Simulation summary

1. B20 manganese monosilicide, j: 1.5, double counting: fixed, bands: r2scan, kelvin: 600: r²SCAN+DMFT at 600 K with J = 1.5 eV and a fixed double counting, paramagnetic, with an assumed rate for phonons paramagnet's resistivity at 600 K by DMFT 224 μΩ cm, paramagnet's Seebeck coefficient at 600 K by DMFT 4 μV/K
2. V5SiB2 in I4/mcm, wavelength: 350, thickness: 10: PBEsol, from the optical spectrum plasma energy of the free electrons 2.91 eV